otherwise clean Si(001)-2×1, with its top layer of Ge, band of the antisymmetric Ge-Si stretch of SiH bonded to two Ge and Si (mixed with the motion of the slab's own bonds; one mode per cell) at the reacting site after the step SiH2* → SiH* + H* (bridging neighbouring atoms of two dimers in one row (Ge and Ge)), simulation cell of 2.4 nm² / DFT (PBEsol) (remark: the product may have lower forms) / harmonic wavenumber 332 cm-1
amorphous InGaZnO4 with 6.9 OH/nm², band of the Si-H stretch of SiH2 bonded to two O (the higher in wavenumber of 2 such; one mode per cell) at the reacting site after the step O-H* + O-SiH3* → (O)2SiH2* + H2 (earlier: SiH3(NiPr2) binds at O-H and loses NiPr2 as HNiPr2), simulation cell of 1.2 nm² / DFT (PBEsol) (remark: such values missed their lab check in r2SCAN+rVV10; one small patch, and a learned potential made the glass; the product may have lower forms) / harmonic wavenumber 2141 cm-1
zinc-blende ZnS(110) slab bearing two intact H2S, one SH and one H for every three surface Zn atoms, band of the S-H stretch of hydrogen-bonded SH2 bonded to Zn (the higher in wavenumber of 2 such; one mode per cell) at the reacting site before the step S-H* + MoO2Cl2 → S-MoO2Cl* + HCl, simulation cell of 1.2 nm² / DFT (PBEsol) / harmonic wavenumber 2057 cm-1
α-cristobalite SiO2(101) with 4.9 single silanols per nm², band of the Si-O stretch of OH bonded to Hf and Si (one mode per cell) at the reacting site after the step O-HfBr3* + NH3 → O-HfBr2(NH2)* + HBr (earlier: HfBr4 binds at O-H and loses Br as HBr), 1.6 nm² cell / DFT (PBEsol) (remark: such values missed their lab check in r2SCAN+rVV10; another conformer than in r2SCAN+rVV10; the product may have lower forms) / harmonic wavenumber 810 cm-1
hydroxylated α-Al2O3(0001), with 15.3 bridging OH per nm², gain peak (mostly the O-H stretch of hydrogen-bonded OH bonded to two Al) in the infrared difference spectrum (after less before, reacting groups only, field normal to the surface, 20 cm-1 line width) of the step O-H* + O-HfCl3* → (O)2HfCl2* + HCl (earlier: HfCl4 binds at O-H and loses Cl as HCl), 1.4 nm² cell / r2SCAN+rVV10 (remark: such values missed their lab check in r2SCAN+rVV10; the product may have lower forms) / harmonic wavenumber 3607 cm-1
aminated m-HfO2(001) (bridging NH2: 3.8 nm⁻², bridging OH: 3.8 nm⁻²), band of the bend of OH bonded to two Hf (the higher in wavenumber of 2 such; 3 modes per cell) at the reacting site before the step N-H* + MoO2Cl2 → N-MoO2Cl* + HCl, simulation cell of 1.1 nm² / r2SCAN+rVV10 (remark: such values missed their lab check in r2SCAN+rVV10) / harmonic wavenumber (intensity-weighted mean) 1212 cm-1 / harmonic wavenumber with D in place of H 874 cm-1
clean (111) surface of iridium, band of the umbrella of CH3 bonded to C (2 modes per cell) at the reacting site after the step ZnEt* → Zn* + Et* (earlier: ZnEt2 dissociates at its bond to Et), simulation cell of 1.0 nm² / rev-vdW-DF2 (remark: such values missed their lab check in r2SCAN+rVV10; the product may have lower forms) / harmonic wavenumber (intensity-weighted mean) 1335 cm-1
zinc-blende ZnSe, complex formed by Se-site N and Zn-site In (N_Se–In_Zn), charge 0, C3v symmetry, local vibrational mode: the highest of 2, mainly a stretch of In-N / PBEsol at r2SCAN's lattice / harmonic wavenumber (64-site cell, one k-point) 519 cm-1
wurtzite GaN, complex formed by N-site S and Ga-site Mn (S_N–Mn_Ga), charge +1, Cs symmetry, local vibrational mode: the 3rd highest of 3, in a phonon gap / r2SCAN meta-GGA (remark: its lab check passed, but had no case like this) / harmonic wavenumber 373 cm-1 / harmonic wavenumber (³⁴S in place of ³²S at the defect's S) 366 cm-1
β-Si3N4(0001) with 6.0 NH2/nm² and 6.0 NH/nm², band of the bend of NH bonded to two Si (the lower in wavenumber of 2 such; one mode per cell) at the reacting site before the step N-H* + N-Hf(NH2)3* → (N)2Hf(NH2)2* + NH3 (earlier: HfCl4 binds at N-H and loses Cl as HCl, then NH3 replaces the grafted group's Cl with NH2, releasing HCl (three times)), simulation cell of 1.5 nm² / DFT (PBEsol) (remark: such values missed their lab check in r2SCAN+rVV10) / harmonic wavenumber 1208 cm-1
Ru(0001) with 0.25 ML of O in hcp hollows, (2×2), band of the antisymmetric deformation of CH3 bonded to Al and Ru (the lower in wavenumber of 2 such; one mode per cell) at the reacting site after the step AlMe3 → AlMe2* + Me*, simulation cell of 1.0 nm² / rev-vdW-DF2 (remark: such values missed their lab check in r2SCAN+rVV10; the product may have lower forms) / harmonic wavenumber 1314 cm-1
4H-SiC, complex formed by a Si-on-C antisite defect and Si-site Sc (Si_C–Sc_Si), 4H polytype, charge +3, Cs symmetry, local vibrational mode: the 3rd highest of 3, mostly of atoms other than the defect's Si, in a phonon gap / HSE06 at r2SCAN's lattice (remark: its lab check passed, but had no case like this) / harmonic wavenumber 652 cm-1
clean (110) surface of molybdenum, band of the antisymmetric C-H stretch of CH3 bonded to C (the highest in wavenumber of 3 such; one mode per cell) at the reacting site after the step ZnEt2 → ZnEt* + Et*, simulation cell of 1.1 nm² / r2SCAN+rVV10 (remark: such values missed their lab check in r2SCAN+rVV10; the product may have lower forms) / harmonic wavenumber 3119 cm-1 / anharmonic wavenumber (Morse estimate) 2988 cm-1 / harmonic wavenumber with D in place of H 2315 cm-1
(10-10) surface of AlN with one OH group bonded to each outermost aluminum and one hydrogen atom to each outermost nitrogen, band of the Al-O stretch of OH bonded to Al and Hf (one mode per cell) at the reacting site after the step O-H* + Hf(NMe2)4 → O-Hf(NMe2)3* + HNMe2, simulation cell of 0.9 nm² / DFT (PBEsol) (remark: the product may have lower forms) / harmonic wavenumber 724 cm-1
Ge(100)-(2×1), with one OH and one H on each dimer, and every OH on the same side of the row, band of the Hf-O stretch of O bonded to Ge and Hf (mixed with the motion of the slab's own bonds; Ge-O stretch of O bonded to Ge and Hf; 2 modes per cell) at the reacting site after the step O-H* + Hf(NEtMe)4 → O-Hf(NEtMe)3* + HNEtMe, 1.3 nm² cell / r2SCAN+rVV10 (remark: the product may have lower forms) / harmonic wavenumber (intensity-weighted mean) 323 cm-1 / harmonic wavenumber with D in place of H 306 cm-1
2H-WSe2 (No. 194), complex formed by a Se vacancy and Se-site N (V_Se–N_Se), 2H polytype, at the measured lattice, charge 0, C1 but nearly C3v symmetry, local vibrational mode: the 2nd highest of 3 / HSE06 hybrid DFT / harmonic wavenumber 711 cm-1
sphalerite ZnTe, complex formed by Te-site N and Zn-site Al (N_Te–Al_Zn), charge 0, C3v symmetry, local vibrational mode: the highest of 4 found about its light atoms, shared by the defect's Al and N / r2SCAN meta-GGA (remark: further local modes may be missing) / harmonic wavenumber 646 cm-1 / harmonic wavenumber (64-site cell, one k-point) 650 cm-1 / harmonic wavenumber (¹⁵N in place of ¹⁴N at the defect's N) 630 cm-1
zinc-blende InP, complex formed by In-site Si and P-site O (Si_In–O_P), charge 0, Cs symmetry, local vibrational mode: the 2nd highest of 8, an asymmetric P-Si-P stretch / HSE06 at r2SCAN's lattice / harmonic wavenumber (64-site cell, one k-point) 451 cm-1
MgO (Fm-3m), B on Mg's site next to Na on Mg's site, charge -1, Cs symmetry, local vibrational mode: the highest of 3 / PBEsol at r2SCAN's lattice (remark: its lab check passed, but had no case like this) / harmonic wavenumber 833 cm-1
clean (111) surface of aluminum, band of the Al-Cl stretch of Cl bonded to Al and Mo (2 modes per cell) at the reacting site after the step MoCl5 → MoCl4* + Cl*, simulation cell of 1.1 nm² / r2SCAN+rVV10 (remark: such values missed their lab check in r2SCAN+rVV10; the product may have lower forms) / harmonic wavenumber (intensity-weighted mean) 324 cm-1
bixbyite Y2O3, complex formed by a H interstitial and O-site N (H_i–N_O), charge 0, C1 symmetry, local vibrational mode: the highest of 3, mainly a stretch of N-H / HSE06 at r2SCAN's lattice / harmonic wavenumber 3327 cm-1
A-type La2O3, complex formed by O-site N and La-site Hf (N_O–Hf_La), charge 0, at a 4-fold site of O, C3v symmetry, local vibrational mode: the 2nd highest of 3, mainly a stretch of Hf-N / r2SCAN meta-GGA (remark: its lab check passed, but had no case like this) / harmonic wavenumber 591 cm-1 / harmonic wavenumber (¹⁵N in place of ¹⁴N at the defect's N) 588 cm-1
otherwise clean Si0.75Ge0.25(001)-2×1, band of the bend of SiH bonded to three Si (2 modes per cell) at the reacting site before the step Cl* + H* → HCl(g) (at the two atoms of one dimer (Si-Cl and Si-H)), simulation cell of 2.4 nm² / rev-vdW-DF2 / harmonic wavenumber (intensity-weighted mean) 595 cm-1